Formula & Symmetry & Case & Method & Remark & Result \\
\hline
YPbPS & No. 123 & under biaxial strain of -1.2% in the (001) plane & GGA-PBE & doubtful & electronic DOS in a window of about ±0.2 eV centered on the Fermi energy 0.050 states/eV per atom \\
Ti₄Ge₃C & No. 215 & - & GGA-PBE & - & electronic DOS in a window of about ±0.2 eV centered on the Fermi energy 0.784 states/eV per atom \\
Cu₂Al₃ & No. 71 & - & MS2 & - & electronic DOS in a window of about ±0.2 eV centered on the Fermi energy 0.346 states/eV per atom \\
cubic perovskite SrNbO3 & Pm-3m & - & PW91 & - & electronic DOS in a window of about ±0.2 eV centered on the Fermi energy 0.250 states/eV per atom \\
Hf₂V & No. 164 & under biaxial strain of -2% in the (0001) plane & r2SCAN meta-GGA & - & electronic DOS in a window of about ±0.2 eV centered on the Fermi energy 0.893 states/eV per atom \\
NiRu & Pmm2 & on the lattice of NiFe & GGA-PBE & - & electronic DOS in a window of about ±0.2 eV centered on the Fermi energy 1.125 states/eV per atom \\
Co2NiSi6 & I4/mmm & -2% uniaxial strain along [100] & BLYP & - & electronic DOS in a window of about ±0.2 eV centered on the Fermi energy 0.263 states/eV per atom \\
zincblende niobium nitride & - & - & optB88-vdW & - & electronic DOS in a window of about ±0.2 eV centered on the Fermi energy 0.716 states/eV per atom \\
PtCoNi6 & P4/mmm & - & GGA-PBEsol & - & electronic DOS in a window of about ±0.2 eV centered on the Fermi energy 1.460 states/eV per atom; spin polarisation in the vicinity of the Fermi level -71.31 %; maximum local spin moment 1.768 μ_B \\
Ta₃W₂C₅ & No. 12 & under biaxial strain of -4.5% in the (001) plane & optB88-vdW & - & electronic DOS in a window of about ±0.2 eV centered on the Fermi energy 0.367 states/eV per atom \\
B2 ScAl & Pm-3m & - & r2SCAN meta-GGA & - & electronic DOS in a window of about ±0.2 eV centered on the Fermi energy 0.378 states/eV per atom; average band velocity magnitude at EF 5.006 10⁵ m/s \\
MnFe₃ & No. 187 & - & GGA-PBEsol & - & electronic DOS in a window of about ±0.2 eV centered on the Fermi energy 1.179 states/eV per atom; average band velocity magnitude at EF 3.227 10⁵ m/s \\
WPdGe & No. 189 & - & BLYP & - & electronic DOS in a window of about ±0.2 eV centered on the Fermi energy 0.705 states/eV per atom \\
ReRu₃ & No. 194 & under biaxial strain of +2.25% in the (101̄0) plane & GGA-PBEsol & - & electronic DOS in a window of about ±0.2 eV centered on the Fermi energy 0.752 states/eV per atom; ΔE vs. the undeformed cell 30.30 meV atom⁻¹; mean biaxial stress (tension positive) 15.43 GPa \\
cubic MoC & Fm-3m & - & WC & - & electronic DOS in a window of about ±0.2 eV centered on the Fermi energy 0.640 states/eV per atom \\
Hf₂SSe₂Te & No. 156 & at a pressure of 2 GPa & optB86b-vdW & - & electronic DOS in a window of about ±0.2 eV centered on the Fermi energy 0.215 states/eV per atom \\